DFT results

| formula | system | theory | remark | anharmonic wavenumber estimated from a Morse potential [cm^-1] |
|---|---|---|---|---|
| α-cristobalite SiO2(101) with 4.9 single silanols per nm² | band of the O-H stretch of weakly hydrogen-bonded OH bonded to Si (the higher in wavenumber of 2 such; one mode per cell) at the reacting site after the step Hf-O-H* + ZrCl4 → Hf-O-ZrCl3* + HCl (earlier: HfCl4 binds at O-H and loses Cl as HCl, then H2O replaces the grafted group's Cl with OH, releasing HCl (three times)), 1.6 nm² cell | r2SCAN+rVV10 | such values missed their lab check in r2SCAN+rVV10; the product may have lower forms; rough for a hydrogen-bonded group | 3493 |
| β-Si3N4(0001) with 6.0 NH2 and 6.0 NH per nm² | band of the antisymmetric N-H stretch of weakly hydrogen-bonded NH2 bonded to Si (2 modes per cell) at the reacting site before the step N-H* + SiMe2(NMe2)2 → N-SiMe(NMe2)2* + CH4, 1.5 nm² cell | r2SCAN+rVV10 | such values missed their lab check in r2SCAN+rVV10; rough for a hydrogen-bonded group | 3442 |
| (NH$_{2}$ + H)/AlN(10-10) at full coverage (one NH$_{2}$ atop each surface Al, one H atop each surface N) | band of the symmetric N-H stretch of weakly hydrogen-bonded NH2 bonded to Al (4 modes per cell) at the reacting site after the step N-H* + MoO2Cl2 → N-MoO2Cl* + HCl, cell area 0.9 nm² | r2SCAN+rVV10 | the product may have lower forms; rough for a hydrogen-bonded group | 3275 |
| hydroxylated alpha-Al$_{2}$O$_{3}$ (0001) carrying 15.3 × 10¹⁴ bridging OH/cm² | band of the O-H stretch of hydrogen-bonded OH bonded to two Al (2 modes per cell) at the reacting site before the step O-H* + HfI4 → O-HfI3* + HI, cell area 1.4 nm² | r2SCAN+rVV10 | such values missed their lab check in r2SCAN+rVV10; rough for a hydrogen-bonded group | 3372 |